| compound | case | method | remark | impurity-induced excess boundary resistance (resistance × area) [fΩ m²] | Sharvin-corrected specific resistance [fΩ m²] | mean electron reflectance [%] | area-normalised Landauer conductance, G/A [×10¹⁵ S/m²] |
|---|---|---|---|---|---|---|---|
| Ti at the Σ5 (210)[001] symmetric tilt grain boundary of Cu (fcc) | substituted for Cu, areal solute concentration 3.5 atoms/nm² | r2SCAN + Landauer transport | this method missed its lab check on pure metals' clean boundaries; the solute changed the boundary's structure; may not be converged | 0.344 | 0.485 | 36.0 | 0.7412 |
| S at the symmetric Σ9 (114)[1-10] tilt GB in Mo (bcc) | interstitial solute, N/A = 4.75 nm⁻² | PBEsol + Landauer transport | the same calculation in r2SCAN missed its lab check on pure metals' clean boundaries; the solute changed the boundary's structure; may not be converged | 0.319 | 1.16 | 59.4 | 0.5134 |